rev-vdW-DF2 run on AlH3(N(CH3)3) adsorbed on Rh(111) precovered with 9.9 F per nm², 1.01 nm² cell (remark: an adsorbed state may be short-lived; it may split as it lands) finished: d_min(Al–Rh), adsorbate Al to surface Rh = 2.42 Å, d_min(H–Rh), adsorbate H to surface Rh = 1.64 Å, intra-adsorbate Al–N bond length = 1.94 Å, intra-adsorbate C–N bond length = 1.50 Å, intra-adsorbate Al–H bond length = 1.84 Å